Computed values

DFT (PBEsol) predicts that the band of the Si-O stretch of OH bonded to Si (mixed with the motion of the slab's own bonds; bend of OH bonded to Si; the higher in wavenumber of 2 such; 2 modes per cell) at the reacting site after the step O-MoCl4* + N2H4 → O-MoCl3(NHNH2)* + HCl (earlier: MoCl5 binds at O-H and loses Cl as HCl) on hydroxylated (101) face of α-cristobalite SiO₂ with 4.9 OH nm⁻² present as single silanols (computational cell 1.6 nm² in area) (remark: not checked against measurements; the product may have lower forms) has an infrared intensity (per cell, field normal to the surface) of 7.9 km/mol.